Calculated properties

With optB88-vdW//rev-vdW-DF2, we obtain for the PtF6* + Al* → PtF5* + AlF* step on the (111) surface of Pt (remark: this method puts whole depositions too far uphill) an energy change of the surface reaction, each species adsorbed on its own of -3.11 eV.
Calculations on the reaction Ta-N + CH3OH → Ta-OCH3 + H-N of one molecule with one Ta-N bond in non-crystalline Ta3N5 (at one 1.91 Å bond selected for low product energy, attacked Ta coordinated by 6 N, leaving N by 3 Ta, Ta–N–Ta angles of 95° and 112° to the breaking bond) with PBE0-D3(BJ) on r²SCAN+rVV10 geometries (remark: the same calculation in r2SCAN+rVV10 missed its lab check on reaction energies; a learned potential made the glass; other bonds change too; the search is unsure in glasses with a metal; the molecule falls apart with no barrier; the attacked bond doesn't fully break) yield an energy of reaction from the separated gas molecule and glass, negative when energetically favored of -0.17 eV.
With PBE0-D3(BJ) on r²SCAN+rVV10 geometries, we obtain for the reaction Si-Si + H2 → Si-H + H-Si of one molecule with one Si-Si bond in amorphous SiOₓ with x = 1.75 (modelled as Si40O70) (at one 2.35 Å bond picked as typical, with the attacked Si bonded to 3 O and 1 Si, and the leaving Si to 3 O and 1 Si at angles of 105°, 112° and 116° to the bond) (remark: the same calculation in r2SCAN+rVV10 missed its lab check on reaction energies; the glass is a bond-switching model) an energy of reaction from the separated gas molecule and glass, negative when energetically favored of 0.10 eV.
With RPBE//rev-vdW-DF2, we obtain for the reaction Al(CH3)3* → Al(CH3)2* + CH3* on Al-terminated RuAl(100) whose surface already holds 6.5 CH3 per nm² (slab cell with a surface area of 1.07 nm²) (remark: this method puts whole depositions too far uphill; the layer rearranges into a higher form than its reference, and a lower one may exist; an adsorbed state may be short-lived) an energy change of the surface reaction, each species adsorbed on its own of 1.45 eV.
With rev-vdW-DF2, we obtain for the reaction MoBr4* + H* → MoBr3* + HBr* on Si-terminated hexagonal MoSi2(10-11) (remark: this method puts whole depositions too far uphill; the surface itself rearranges) an energy change of the surface reaction, each species adsorbed on its own of 1.06 eV.
With optB88-vdW//rev-vdW-DF2, we obtain for the surface reaction cyclo[CH(O)CHCHCHCHCH](ads) → C6H6(ads) + O(ads) on W(110) (remark: not checked against measurements) an energy change of the surface reaction, each species adsorbed on its own of -1.86 eV.
Calculations on the H-transfer step from adsorbed CHC(O)CCHO to the Ir(100) surface, CHC(O)CCHO* → CC(O)CCHO* + H* with optB88-vdW//rev-vdW-DF2 (remark: not checked against measurements) yield an energy change of the surface reaction, each species adsorbed on its own of 0.36 eV.
Calculations on HCOOH* → HCO* + OH* on Ru(0001) precovered with 9.8 O atoms/nm² (slab cell with a surface area of 1.02 nm²) with optB88-vdW//rev-vdW-DF2 (remark: not checked against measurements) yield an energy change of the surface reaction, each species adsorbed on its own of 0.62 eV.